{"compound": "strontium pyroniobate", "space_group": "Cmc21, No. 36", "system": "-2% uniaxial strain parallel to [100]", "method": "r2SCAN", "longest Sr bond length in the first coordination shell [angstrom]": 3.130, "average lateral strain [%]": 0.851}
{"compound": "Au3ScO6", "space_group": "P-1, No. 2", "method": "LDA", "calculated E_g (direct) [eV]": 0.951}
{"compound": "In4AuCo2Ti4", "space_group": "P2/m, No. 10", "method": "PBEsol", "atomic volume [Å³ per atom]": 17.0}
{"compound": "InAlSe2", "space_group": "R-3m", "method": "SevenNet-0 (machine-learned potential)", "shear modulus (VRH average) [GPa]": 17.69, "Hill Young's modulus E_H [GPa]": 46.41, "c11 [GPa]": 79.13, "c12 [GPa]": 29.04, "c13 [GPa]": 23.55, "c33 [GPa]": 63.30}
{"compound": "GaCd2AgS4", "space_group": "Pmn21, No. 31", "system": "under biaxial strain of -4.5% in the (001) plane, other dimensions fixed", "method": "PBEsol", "m_h* (harmonic average over directions) [m₀]": 0.384, "elastic strain energy [meV per atom]": 47.36, "direction-averaged in-plane stress σ_ip (positive for tension) [GPa]": -7.736}
{"compound": "NiIrFeV", "space_group": "Pmmm, No. 47", "system": "biaxially strained by -0.5% in the (001) plane", "method": "LDA", "remark": "doubtful", "mean density of states in a window of roughly ±0.2 eV centred on E_F [states/eV per atom]": 0.714, "average v_F [10⁵ m/s]": 3.002, "degree of spin polarisation around E_F [%]": -27.18, "largest on-site spin moment [Bohr magnetons]": 1.771}
{"compound": "Sn2HfS2Se4", "space_group": "Cm, No. 8", "system": "+1.6% uniaxial strain parallel to [010]", "method": "rev-vdW-DF2", "atomic volume [Å³ per atom]": 25.3}
{"compound": "ReCrO6", "space_group": "P4/mmm, No. 123", "method": "r2SCAN", "crystal density [g/cm^3]": 5.522, "mean nearest-neighbor separation [angstrom]": 1.842, "lattice constant a [angstrom]": 3.694, "unit cell dimension c [angstrom]": 7.367, "avg. NN distance at the Re site (6 neighbors) [angstrom]": 1.842}
{"compound": "Zr3S3Se2Te", "space_group": "Cm, No. 8", "system": "biaxially strained by -3% in the (001) plane", "method": "r2SCAN+D3(BJ)", "lattice constant a [angstrom]": 18.91, "lattice parameter b [angstrom]": 3.648, "unit cell dimension c [angstrom]": 6.349, "crystal density [g/cm^3]": 4.978, "mean nearest-neighbor separation [angstrom]": 2.595, "minimum first-shell coordination distance d_min of Se [angstrom]": 2.642}
{"compound": "Mg2TaTi3C2", "space_group": "P3m1, No. 156", "method": "PET-MAD-S 1.6 (machine-learned potential)", "shear modulus (VRH average) [GPa]": 70.66, "Hill Young's modulus E_H [GPa]": 175.1, "c11 [GPa]": 236.9, "c12 [GPa]": 54.64, "c13 [GPa]": 55.53, "c33 [GPa]": 202.5}
{"compound": "AgTa", "space_group": "P4/mmm, No. 123", "method": "HSE12s", "atomic volume [Å³ per atom]": 17.5}
{"compound": "NbTaTi", "space_group": "P3m1, No. 156", "method": "PBEsol", "minimum optical phonon frequency ω_min at the Γ point (imaginary modes negative) [cm^-1]": 124.2}